Simulation summary

According to DFT-r2SCAN, the Co_Al substitutional defect at the coincidence interface between NiAl(110) and O-terminated SiO2(0001) (α-quartz) (most compressed Al site, solute density 1/1.74 nm⁻², coincidence cell 15:8, twist 30°, ε(SiO2) = 2.9%, 0.8%) (remark: not checked against measurements; an idealized interface, with no sites tried inside the SiO2; the partner has distorted) has a ΔE_seg from a substitutional site in bulk NiAl (negative = attractive) of 1.46 eV.